Ba3Ga5 (P63/mmc), La substituting for Ba (18-fold site), 1 in 12 by hybrid DFT (HSE06) => electronic density of states near the Fermi level (within about 0.4 eV) 0.339 states/eV per atom